crystal  space group  system  theory  remark  result
orthorhombic La2NiCu  Amm2, no. 38  [100], [001] shear strain component = +6.75%  DFT (r2SCAN)  -  mean density of states in a window of roughly ±0.2 eV centred on EF 0.860 states/eV per atom; average electron speed at the Fermi level 3.269 10⁵ m/s; total energy per atom referenced to zero strain 4.820 meV per atom; shearing stress 1.012 GPa
orthorhombic La2NiZn3  Pmm2, no. 25  -  optB86b-vdW+U+SOC  -  mean density of states in a window of roughly ±0.2 eV centred on EF 0.820 states/eV per atom
Ti2S3Te  P3m1  at 2 GPa  LDA+SOC  -  mean density of states in a window of roughly ±0.2 eV centred on EF 0.371 states/eV per atom
trigonal Ga2Bi2S5  P-3m1, no. 164  using the Ga2Bi2Se5 cell parameters  LAK  doubtful  mean density of states in a window of roughly ±0.2 eV centred on EF 0.136 states/eV per atom
Fe5Co2Pd  I-4m2  +1.5% biaxial strain in the (001) plane  DFT (PBEsol)  -  mean density of states in a window of roughly ±0.2 eV centred on EF 0.959 states/eV per atom; spin polarization around the Fermi energy -59.93 %; highest spin moment of any atom 2.669 Bohr magnetons; total energy per atom referenced to zero strain 2.142 meV per atom; average of the two in-plane principal stresses (tension taken as positive) 2.308 GPa
hexagonal tin ditelluride (SnTe2)  P6_3mc, no. 186  -  rev-vdW-DF2  doubtful  mean density of states in a window of roughly ±0.2 eV centred on EF 0.586 states/eV per atom
La2CuN3  Immm  -  DFT (LDA)  -  mean density of states in a window of roughly ±0.2 eV centred on EF 0.697 states/eV per atom; highest spin moment of any atom 0.070 Bohr magnetons
cubic FeRu7  Fm-3m, no. 225  -  DFT (r2SCAN)  -  mean density of states in a window of roughly ±0.2 eV centred on EF 0.945 states/eV per atom; spin polarization around the Fermi energy -2.19 %; highest spin moment of any atom 2.753 Bohr magnetons
platinum (Pt)  -  -  BLYP  -  mean density of states in a window of roughly ±0.2 eV centred on EF 2.054 states/eV per atom; average electron speed at the Fermi level 3.728 10⁵ m/s
tetragonal Fe3Co3Ni  I4mm, no. 107  +2.4% equibiaxial strain in (110)  DFT (r2SCAN)  doubtful: the average over energy may be far from the value at the Fermi level itself, and can even change the other way  mean density of states in a window of roughly ±0.2 eV centred on EF 0.646 states/eV per atom
monoclinic Co3PtCu4  P2/m, no. 10  -1.6% equibiaxial strain in (001)  DFT (r2SCAN)  -  mean density of states in a window of roughly ±0.2 eV centred on EF 0.624 states/eV per atom; spin polarization around the Fermi energy -52.81 %; highest spin moment of any atom 1.966 Bohr magnetons; total energy per atom referenced to zero strain 2.699 meV per atom; average of the two in-plane principal stresses (tension taken as positive) -2.218 GPa
monoclinic CoNi2Se4  C2/m, no. 12  +0.5% equibiaxial strain in (010)  DFT (r2SCAN)  -  mean density of states in a window of roughly ±0.2 eV centred on EF 0.580 states/eV per atom; total energy per atom referenced to zero strain 0.299 meV per atom; average of the two in-plane principal stresses (tension taken as positive) 0.696 GPa
tetragonal Ti4C5  I4/m, no. 87  using the Ti4N5 cell parameters  DFT (r2SCAN)  -  mean density of states in a window of roughly ±0.2 eV centred on EF 0.344 states/eV per atom
monoclinic Ni3AgSn2Sb  Cm, no. 8  -3% equibiaxial strain in (100)  HISS  -  mean density of states in a window of roughly ±0.2 eV centred on EF 0.283 states/eV per atom; total energy per atom referenced to zero strain 14.72 meV per atom; average of the two in-plane principal stresses (tension taken as positive) -4.289 GPa
trigonal Hf2Zr3N4  P-3m1, no. 164  -  DFT (r2SCAN)  doubtful: the average over energy may be far from the value at the Fermi level itself, and can even change the other way  mean density of states in a window of roughly ±0.2 eV centred on EF 0.383 states/eV per atom
ZrNi2Sb  Fm-3m  -  DFT (LDA)  -  mean density of states in a window of roughly ±0.2 eV centred on EF 0.356 states/eV per atom; average electron speed at the Fermi level 6.177 10⁵ m/s
GaSe  F-43m  -  DFT (LDA)  -  mean density of states in a window of roughly ±0.2 eV centred on EF 0.778 states/eV per atom; average electron speed at the Fermi level 4.045 10⁵ m/s
trigonal BaIrPtSe6  P312, no. 149  -  mTASK  -  mean density of states in a window of roughly ±0.2 eV centred on EF 0.798 states/eV per atom
tetragonal VRuPd2  P4/mmm, no. 123  using the VRuCo2 cell parameters  r²SCAN+SOC  -  mean density of states in a window of roughly ±0.2 eV centred on EF 0.648 states/eV per atom
MoCo3Si4  R3  -  WC  -  mean density of states in a window of roughly ±0.2 eV centred on EF 0.749 states/eV per atom
tetragonal gadolinium copper oxide (Gd2CuO4)  I4/mmm, no. 139  -  OFR2  -  mean density of states in a window of roughly ±0.2 eV centred on EF 0.100 states/eV per atom; spin polarization around the Fermi energy 2.84 %; highest spin moment of any atom 6.640 Bohr magnetons
hexagonal LiYbCd  P-6m2, no. 187  -4.5% uniaxial deformation along [11-20]  DFT (PBEsol)  -  mean density of states in a window of roughly ±0.2 eV centred on EF 0.704 states/eV per atom; axial stress under uniaxial loading (tensile positive) -1.506 GPa
hexagonal Zr6NiGa2  P-62m, no. 189  -  DFT (PBEsol)  -  mean density of states in a window of roughly ±0.2 eV centred on EF 1.129 states/eV per atom
cubic MnCoPtAl  F-43m, no. 216  ε_biax = +1% in the (110) plane, all other strains zero  DFT (PBEsol)  -  mean density of states in a window of roughly ±0.2 eV centred on EF 0.232 states/eV per atom; average electron speed at the Fermi level 7.016 10⁵ m/s; spin polarization around the Fermi energy 88.51 %; highest spin moment of any atom 3.381 Bohr magnetons; magneto-crystalline anisotropy energy per atom (positive values indicate an easy axis) -0.028 meV per atom; MAE per unit volume (positive for easy-axis anisotropy) -0.346 MJ/m³